DFT-r2SCAN gives La8CoNi2Rh in P2/m a local magnetic moment on Co of 0.10 Bohr magnetons.
DFT-r2SCAN gives BaMgZnV2O8 in Iba2 an avg. Bader charge (Ba) of 1.64 e, an avg. Bader charge (Mg) of 1.77 e, an avg. Bader charge (Zn) of 1.42 e, an avg. Bader charge (V) of 2.25 e and an avg. Bader charge (O) of -1.17 e.
r2SCAN+U gives Na6NiO4 in Cc an electric field gradient (EFG) Vzz at nickel nuclei of -6.14 ×10²¹ V/m², a quadrupole asymmetry parameter for nickel of 0.23, a magnitude of e²qQ/h at the Ni site of 24.1 MHz and a highest NQR transition frequency for Ni of 12.1 MHz.
DFT-r2SCAN gives rhombohedral Ga4NiPd3 in R3 a g(EF) of 0.28 per eV per atom.